Formula	Symmetry	Method	Bulk elastic modulus [GPa]
FeCo2Pt	I-4m2	PET-OMat-S (machine-learned potential)	144
VPd3Cu2	P4/mmm	PBEsol	196
Ti$_{5}$Ru$_{4}$Al	P4/mmm, no. 123	PET-MAD-S 1.6 (machine-learned potential)	152
Ga$_{2}$Al$_{3}$PAs$_{4}$	Imm2, no. 44	PET-MAD-S 1.6 (machine-learned potential)	69
Co$_{2}$Pd$_{2}$Ni$_{5}$	C2/m, no. 12	PBEsol	221
SrRhAuGa$_{2}$	P4/nmm, no. 129	PET-MAD-S 1.6 (machine-learned potential)	83
V$_{3}$CrRu$_{4}$	Im$\bar{3}$m, no. 229	PBEsol	267
TiNbCN	P$\bar{6}$m2, no. 187	HSE06	252
AuAlSe$_{2}$	C2/m, no. 12	HISS	73
BaZn3Ga	I4mm	PET-MAD-S 1.6 (machine-learned potential)	46
Pt$_{2}$PdSi$_{4}$	R$\bar{3}$m, no. 166	MACE-MPA-0 (machine-learned potential)	152
KLi$_{2}$Sb	Pmmn, no. 59	PET-OMat-S (machine-learned potential)	17
TaNi$_{2}$Au	Fmmm, no. 69	HSE06	226
PoSe$_{3}$	Im$\bar{3}$m, no. 229	PBEsol	72
BaMgAuAg	R3m, no. 160	PET-MAD-S 1.6 (machine-learned potential)	41
Y$_{2}$Zn$_{2}$Al	P4/mbm, no. 127	PBEsol	72